Calculated properties

r²SCAN predicts that interstitial Mo in Ta2N (P-31m) has a Bader charge of Mo of -0.88 e, a magnetic moment of Mo of 0 μB, a relaxation volume of 20.8 Å³ and a shortest Mo-Ta distance of 2.24 Å.
r2SCAN on r2SCAN+rVV10 geometries gives a surface Mo atom (bonded to 10 Mo, and to C of the adsorbate; level with the adsorbate-free surface's top heavy atom; one of 3 alike) beside intact adsorbed CoCp2 on clean (110) surface of molybdenum (areal coverage of 0.89 per square nanometer) (remark: partly dissociated, with a bond stretched by over 18%) a Bader charge of Mo (ground state) of 0.27 e, a Bader charge of Mo (with the core hole, counting its charge) of -0.19 e and a range of the initial-state Mo 3d5/2 shifts over the like atoms (highest less lowest) of 0.05 eV.
r²SCAN gives one extra Mo atom in nickel monosilicide (Pnma, orthorhombic) (kick-out configuration on an Ni site) a Bader charge of Mo of 0.16 e, a magnetic moment of Mo of 0 μB, a relaxation volume of 20.2 Å³, a shortest Mo-Si distance of 2.38 Å and a shortest Mo-Ni distance of 2.74 Å.
r²SCAN gives a Mo atom (bonded to 1 H at 1.85 Å and 10 Mo at 2.62 to 3.16 Å; bonded to the added H; 2.0 Å into the electrode from the electrode's outer plane) at interstitial H (3.3 Å into the electrode from the electrode's outer plane) in a stack of amorphous Al₂O₃ film with Mo(110) top and bottom electrodes and 6.2 × 10¹⁴ cm⁻² of extra oxygen (remark: one small model of the interface; the stack has a lower, rebuilt form) a Bader charge of Mo (ground state) of 0.12 e.
r²SCAN predicts that interstitial Mo in amorphous Na₂Si₂O₅ (q = 0, average of the lowest-energy sites of the cells) (remark: a learned potential made the glass) has a Bader charge of Mo of 1.25 e and a net spin moment of 2 μB.
r2SCAN on r2SCAN+rVV10 geometries gives a Mo atom (bonded to 2 O and 2 Cl, and to O of the surface) of intact adsorbed MoO2Cl2 on bare h-La₂O₃(0001) (areal coverage of 0.83 per square nanometer) a Bader charge of Mo (ground state) of 2.55 e.
r²SCAN predicts that an interstitial Mo atom in amorphous hydrogenated silicon carbonitride, a-SiCN:H, containing 21 at.% H (+1 charge state, average over supercells) (remark: the glass is a bond-switching model; an electronic state is unsure; charge or spin leaves the guest in some cells) has a Bader charge of Mo (at the transition state of migration) of 0.96 e, a net spin moment (at the transition state of migration) of 3 μB, a distance from Mo to its nearest atom (at the transition state of migration) of 1.77 Å and a strain energy of the glass (at the transition state of migration) of 1.99 eV.
r²SCAN predicts that Mo migration by the vacancy mechanism in RhAl (Pm-3m) (on Al's site, paired with a vacancy of Al) has a Bader charge of Mo (in the lowest state) of 0.74 e, a magnetic moment of Mo (in the lowest state) of 1.44 μB, a relaxation volume (in the lowest state) of -0.6 Å³, a shortest Mo-Rh distance (in the lowest state) of 2.60 Å and a shortest Mo-Al distance (in the lowest state) of 2.95 Å.
r²SCAN predicts that molybdenum diffusing interstitially in trinickel silicide (Pm3̄m, cubic) has a Bader charge of Mo (in the lowest state) of 0.74 e, a magnetic moment of Mo (in the lowest state) of 0.14 μB, a relaxation volume (in the lowest state) of 25.4 Å³, a shortest Mo-Ni distance (in the lowest state) of 2.51 Å and a shortest Mo-Si distance (in the lowest state) of 2.61 Å.
r²SCAN predicts that interstitial Mo in amorphous CaMgSi₂O₆ (q = 0, average of the lowest-energy sites of the cells) (remark: a learned potential made the glass) has a Bader charge of Mo of 0.98 e and a net spin moment of 3 μB.
r²SCAN predicts that C on S's site next to Mo on W's site in 2H-WS2 (P63/mmc) (2H polytype, at the measured lattice, charge 0, atom: Mo with 1 C at 2.02 Å and 5 S at 2.41 to 2.43 Å, part of the defect) has a Bader charge of Mo (ground state) of 1.30 e.